{"formula": "HfGeSi₂O₈", "sg": "Pmmm", "case": "uniaxial strain ε = +2.4% along [100]", "xc": "PET-OMAD-S (machine-learned potential)", "strain-induced change in total energy [meV per atom]": 6.282, "uniaxial normal stress (compression negative) [GPa]": 8.840}
{"formula": "LaSb₂", "sg": "Cmcm", "case": "(001) in-plane biaxial strain of -1%", "xc": "CHGNet 0.3.0 (machine-learned potential)", "remark": "doubtful: it relaxed to a cell whose proportions differ from the given one's by over 8%", "strain-induced change in total energy [meV per atom]": 0.991, "average in-plane stress (σ_xx + σ_yy)/2 (tensile > 0) [GPa]": -0.530}
{"formula": "HfTiTa₂Si₈", "sg": "Pm", "case": "(001) in-plane biaxial strain of -1.2%", "xc": "PET-OMAD-S (machine-learned potential)", "strain-induced change in total energy [meV per atom]": 4.103, "average in-plane stress (σ_xx + σ_yy)/2 (tensile > 0) [GPa]": -3.759}
{"formula": "CdMgSTe", "sg": "R3m", "case": "+3% biaxial strain in the (10-10) plane", "xc": "PET-MAD-S 1.6 (machine-learned potential)", "strain-induced change in total energy [meV per atom]": 11.71, "average in-plane stress (σ_xx + σ_yy)/2 (tensile > 0) [GPa]": 2.115}
{"formula": "cubic SrTiO₃", "sg": "Pm-3m", "case": "uniaxial strain ε = -2.4% along [111]", "xc": "SevenNet-0 (machine-learned potential)", "strain-induced change in total energy [meV per atom]": 5.547, "uniaxial normal stress (compression negative) [GPa]": -6.058}
{"formula": "InGa₃N₃As", "sg": "P3m1", "case": "uniaxial strain ε = +1.2% along [0001]", "xc": "GFN1-xTB (tight binding)", "strain-induced change in total energy [meV per atom]": 0.871, "uniaxial normal stress (compression negative) [GPa]": 1.390}
{"formula": "CdZnTe2", "sg": "R3m", "case": "-2% biaxial strain in the (0001) plane", "xc": "bond-order (force field)", "strain-induced change in total energy [meV per atom]": 4.957, "average in-plane stress (σ_xx + σ_yy)/2 (tensile > 0) [GPa]": -1.393}
{"formula": "In3GaN4", "sg": "Cm", "case": "+2.4% biaxial strain in the (001) plane", "xc": "GFN1-xTB (tight binding)", "strain-induced change in total energy [meV per atom]": 6.945, "average in-plane stress (σ_xx + σ_yy)/2 (tensile > 0) [GPa]": 2.809}
{"formula": "glaserite-type K3NaSe2O8", "sg": "P-3m1", "case": "-1.5% uniaxial strain along [1-100]", "xc": "GGA-PBEsol", "strain-induced change in total energy [meV per atom]": 0.548, "uniaxial normal stress (compression negative) [GPa]": -0.721}
{"formula": "HfTi3N4", "sg": "R-3m", "case": "+1% uniaxial strain along [0001]", "xc": "PET-MAD-S 1.6 (machine-learned potential)", "strain-induced change in total energy [meV per atom]": 0.927, "uniaxial normal stress (compression negative) [GPa]": 2.950}
{"formula": "VCo₂NiSi₂", "sg": "P2₁/m", "case": "uniaxial strain ε = -0.5% along [001]", "xc": "PET-OMat-S (machine-learned potential)", "strain-induced change in total energy [meV per atom]": 0.212, "uniaxial normal stress (compression negative) [GPa]": -1.145}
{"formula": "HfTi₃Si₄", "sg": "Pm", "case": "uniaxial strain ε = +1% along [010]", "xc": "PET-OMat-S (machine-learned potential)", "strain-induced change in total energy [meV per atom]": 0.934, "uniaxial normal stress (compression negative) [GPa]": 1.851}
{"formula": "LuScTa₂O₈", "sg": "P2", "case": "uniaxial strain ε = -1% along [001]", "xc": "MACE-MPA-0+D3(BJ) (machine-learned potential)", "strain-induced change in total energy [meV per atom]": 0.776, "uniaxial normal stress (compression negative) [GPa]": -2.051}
{"formula": "GeSi₂N₄", "sg": "R3m", "case": "+2.4% strain along [1-100], no Poisson relaxation", "xc": "GGA-PBE", "remark": "doubtful", "strain-induced change in total energy [meV per atom]": 8.690}
{"formula": "In₃GaSbAs₃", "sg": "Pmm2", "case": "(001) in-plane biaxial strain of +2%", "xc": "DFT-LDA", "strain-induced change in total energy [meV per atom]": 5.312, "average in-plane stress (σ_xx + σ_yy)/2 (tensile > 0) [GPa]": 1.424}
{"formula": "HfSSe", "sg": "P3m1", "case": "[1-100], [11-20] shear strain component = +1.5%", "xc": "DFT-LDA", "strain-induced change in total energy [meV per atom]": 0.882, "shear stress τ [GPa]": 0.858}